Simulation summary

formula	symmetry	case	method	remark	result
HBr on clean TiC(100)	-	coverage 0.82 per nm², reacted: split into Br (on Ti) and H (on C), 1 Br-H bond opened	RPBE	the same calculation in r2SCAN+rVV10 missed its lab check; other products may be lower	adsorption energy of the reacted state relative to the gas-phase molecule (negative if exothermic) -1.23 eV
a-InGaZnO$_4$ model prepared by cooling at 3 K/ps	-	O atom (of those within 4 Å) whose 1s level changes most at an O vacancy (charge +2)	LAK with a full core hole on r2SCAN geometries	such values missed their lab check; a learned potential made the glass; some sites aren't minima in HSE06; some sites include a lasting rearrangement of the glass	mean O K-edge absorption onset over the 3 sites bonded to 3 In (cross-section threshold 0.25 Mb, 1 eV broadening, calibrated to the measured ZnO peak) 530.57 eV; O K-edge XAS onset energy averaged over the 3 sites coordinated by 1 In, 2 Ga and 1 Zn (at a cross section of 0.25 Mb, broadened by 1 eV, aligned to the experimental ZnO peak) 532.20 eV; O K-edge XAS onset energy averaged over the 4 sites coordinated by 1 In, 1 Ga and 1 Zn (at a cross section of 0.25 Mb, broadened by 1 eV, aligned to the experimental ZnO peak) 531.67 eV; O K-edge XAS onset energy averaged over the 4 sites coordinated by 1 In, 1 Ga and 2 Zn (at a cross section of 0.25 Mb, broadened by 1 eV, aligned to the experimental ZnO peak) 531.95 eV; 38-site mean of the normalised first moment M$_1$/M$_0$ of the O K-edge XAS (528–548 eV integration window, 1 eV broadening, calibrated against the measured ZnO peak) 538.45 eV; center of gravity of the O K-edge absorption spectrum between 528 and 548 eV (broadened by 1 eV, calibrated against the measured peak of ZnO, lowest of 38 sites) 537.76 eV
N$_2$O* → N$_2$* + O* on Ru(0001) with 3.1 Me-amd per nm²	-	1.59 nm² cell, Me-amd: N,N'-dimethylacetamidinate	optB88-vdW//rev-vdW-DF2	the same calculation in rev-vdW-DF2 missed its lab check on clean surfaces' barriers; the saddle has no imaginary mode on a rigid slab; the saddle is mainly another motion than the bond's breaking; the clean surface's cell may differ in width	coverage-induced shift of the transition-state energy from its clean-surface value, both relative to the gas phase 0.10 eV
α-cristobalite SiO2(101) with 4.9 single silanols per nm²	-	Sb atom (in C8H23OSb2Si2; bonded to O and Sb, and to O of the surface) of the adsorbed product of the step O-Sb(OEt)2* + Sb(SiMe3)3 → O-Sb(OEt)(Sb(SiMe3)2)* + SiMe3(OEt) (earlier: Sb(OEt)3 binds at O-H and loses OEt as EtOH), coverage 0.61 per nm²	r2SCAN ΔSCF on r2SCAN+rVV10 geometries	not checked against measurements; the product may have lower forms	initial-state part of the Sb 3d5/2 shift (relative to Sb bonded to 3 O in gaseous Sb(OEt)3) 0.85 eV
amorphous GeO2	-	reaction Ge-O + HCl → Ge-Cl + H-O of one molecule with one Ge-O bond, at one 1.74 Å bond picked as typical, with the attacked Ge bonded to 4 O, and the leaving O to 2 Ge at an angle of 127° to the bond	PBE0-D3(BJ) on r2SCAN+rVV10 geometries	a learned potential made the glass	computed HOMO–LUMO gap at Γ of the initial molecule-free cell 6.01 eV; computed supercell band gap at Γ with the unreacted molecule nearby 5.17 eV
surface reaction SiH$_3$CH$_3$* → CH$_3$* + SiH$_3$* over Si-terminated C54-phase TiSi$_2$(111) pre-covered by 17.6 Ti atoms per square nanometre	-	1.36 nm² surface supercell	harmonic transition-state theory on optB88-vdW//rev-vdW-DF2	the same calculation in rev-vdW-DF2 missed its lab check on clean surfaces' barriers; the barrier may be far too high, as the path may not begin at the reactant's lowest pose; the program warned about an electronic state; the path may rise further; only an estimate, as no saddle converged; further bonds break past the saddle	log10 of the reaction probability per gas-surface collision at 300 °C 0.0
TaN	P-6m2	WC structure, sheared on the (11-20) plane in the [0001] direction, all other stresses zero	r²SCAN	-	strain perpendicular to the slip plane at a shear strain of 1.4% 0.0 %; strain perpendicular to the slip plane at a shear strain of 3.5% 0.1 %; strain perpendicular to the slip plane at a shear strain of 7% 0.4 %; strain perpendicular to the slip plane at a shear strain of 10.5% 0.9 %; strain perpendicular to the slip plane at a shear strain of 14% 1.5 %
hydroxylated m-HfO$_2$(-111) with 2.3 terminal and 2.3 bridging OH per nm²	-	reaction O-Mg(C5H5)* + H2O → O-Mg(OH)* + CpH (co-reactant's ligand exchange; following O-H* + MgCp2 → O-Mg(C5H5)* + CpH; the grafted Mg is bonded to two O and one OH of the surface), 1.31 nm² surface cell	r2SCAN+rVV10	-	computed initial band gap E$_g$ of the thin slab with its surface states 3.71 eV; computed E$_{gap}$ (thin slab, incl. surface states, after reaction, any gas product removed) 4.75 eV
nickel cluster (n = 6) on a bare RuO$_2$(110) substrate	-	without surface reaction	r2SCAN+rVV10	this method missed its lab check; rests on an intact structure that is metastable against reacting with the surface; the slab's magnetism may be an artefact	relative energy of the upright or heaped isomer with respect to the flat-lying isomer 0.39 eV
additional cobalt atom in the amorphous Zr$_2$Al$_2$O$_7$ matrix	-	most stable site in each amorphous cell, cell-averaged	r²SCAN	not checked against measurements; a learned potential made the glass; charge or spin leaves the guest in some cells	(+1/0) charge transition level above the VBM 3.54 eV; (0/-1) charge transition level above the VBM 3.57 eV
3C-SiC (F-43m) containing 1.5×10²¹ cm⁻³ of substitutional Be_C (3.12% of the C sublattice)	-	periodic array of neutral dopants, at the undoped r2SCAN lattice, second-lowest competing form, site symmetry -43m	r²SCAN	not checked against measurements	energy with respect to the energetically favoured geometry of site symmetry -42m 0.11 eV; mean Be nearest-neighbour bond length 2.037 angstrom; Be off-center displacement 0.00 angstrom; total magnetic moment per dopant 2 Bohr magnetons
CuCl surface with (110) orientation	-	reaction Cu(py)* + pyridine(g) → Cu(py)2* (py = pyridine) at a top Cu atom (originally bonded to 3 Cl), surface unit cell of 1.60 nm²	HSE06-D3(BJ)//r2SCAN+rVV10	not checked against measurements; the whole slab distorted, so it may not be the real surface	ΔE$_{rxn}$ for the ligand-uptake step -0.60 eV